Calculated properties

According to r²SCAN, Cd$_2$Si$_2$PAs$_3$ [C2] (P1-ordered, unlike-pair fraction 67%) has a density of 4.795 g/cm³ and a mean distance to the nearest neighbour of 2.378 Å.